Q: What does PET-OMAD-S (machine-learned potential) give for a two-dimensional (2D) nanosheet of HfSeTe (both in-plane lattice constants changed by +4.8%)?
A: The energy relative to the unstrained cell is 33.19 meV/atom and the mean in-plane stress, positive in tension is 2.487 N/m.

Q: What does Stillinger-Weber (force field) give for HgZnS2 (space group P3m1) (-1.6% biaxial strain in the (0001) plane)?
A: The energy relative to the unstrained cell is 4.782 meV/atom and the mean in-plane stress, positive in tension is -2.102 GPa.

Task: estimate the DFT (PBE) result for Sn₂GeSi₅ (space group Cm, monoclinic) (under uniaxial strain of +0.8% in the [001] direction).
Answer: energy relative to the unstrained cell 0.423 meV/atom and uniaxial stress, positive in tension 0.705 GPa

Q: What does PET-OMAD-S+D3(BJ) (machine-learned potential) give for Mo4S3Se5 (space group Pm) (-1% uniaxial strain along [100])?
A: The energy relative to the unstrained cell is 1.051 meV/atom and the uniaxial stress, positive in tension is -1.899 GPa.

Q: What does PW91 give for GeSi₃O₈ (space group P4̄, tetragonal) (+1.5% biaxial strain parallel to (001))?
A: The energy relative to the unstrained cell is 0.829 meV/atom and the mean in-plane stress, positive in tension is 0.613 GPa.

Q: What does Stillinger-Weber (force field) give for CdZnSeTe (space group Pm, monoclinic) (-1% biaxial strain parallel to (001))?
A: The energy relative to the unstrained cell is 1.743 meV/atom and the mean in-plane stress, positive in tension is -1.010 GPa.

Q: What does PET-OMat-S (machine-learned potential) give for A15 V₃Ge (space group Pm3̄n, cubic) (+1.5% strain along [001], no Poisson relaxation)?
A: The energy relative to the unstrained cell is 1.857 meV/atom and the uniaxial stress, positive in tension is 2.999 GPa.

Q: What does Stillinger-Weber (force field) give for Cd₄ZnSe₄Te (space group R3m, rhombohedral) (under uniaxial strain of +1% in the [0001] direction)?
A: The energy relative to the unstrained cell is 0.646 meV/atom and the uniaxial stress, positive in tension is 0.751 GPa.